First-principles data

* dysprosium tungstate (Dy<sub>2</sub>W<sub>3</sub>O<sub>12</sub>) (space group C2/c), at a temperature of 300 K: r²SCAN a-axis κ<sub>ph</sub> within one 100 nm crystallite 1.7 W/mK, b-axis κ<sub>ph</sub> within one 100 nm crystallite 1.6 W/mK, lattice thermal conductivity κ<sub>L</sub> of an individual 100 nm crystallite along the c axis 1.6 W/mK
* Sb<sub>2</sub>TeS<sub>2</sub> (space group R3m): r2SCAN and r2SCAN+rVV10 (remark: signs depend on the cell's orientation) ionic part of the EO coefficient r<sub>51</sub> -15.3 pm/V, ionic part of the EO coefficient r<sub>22</sub> -4.68 pm/V, ionic part of the EO coefficient r<sub>33</sub> -6.94 pm/V, ionic part of the EO coefficient r<sub>13</sub> 0.62 pm/V
* Sr2CaSe3 (space group P-3m1), at 300 K: r2SCAN+rVV10 phononic part of the thermal conductivity for heat flow along the crystallographic a axis 9.0 W/mK, lattice thermal conductivity along [010] 9.0 W/mK, κ<sub>lat</sub> (c axis) 8.9 W/mK
* cubic gallium(III) nitride, N 1s, reference: TiN, in space group 225: r²SCAN E<sub>B</sub> referred to the valence-band maximum (VBM) 395.70 eV, core-level binding energy shift -1.47 eV, initial-state component of the XPS chemical shift -2.35 eV, final-state relaxation component of ΔBE 0.88 eV